At the level of a mean-field microkinetic model on r2SCAN+rVV10//rev-vdW-DF2 (worse than guessing on published processes), thermal ALD of Ru on Ru(10-15) from Ru(PhEt)(chd), then H2O (doses: 10 Pa for 2 s then 100 Pa for 10 s, with 5 s purges, PhEt: ethylbenzene, chd: 1,3-cyclohexadiene) (remark: this model missed its lab check; every site acts as a step edge in the model; the precursor already loosens a ligand as it lands; the model has no sink for the precursor's carbon, so any that stays limits growth; unlimited, CVD-like growth from an endless supply of gas, with solid C favoured; the cycles swing, perhaps falsely, and their mean is taken) shows a net Ru growth per cycle (300 °C) of 360 atoms/nm².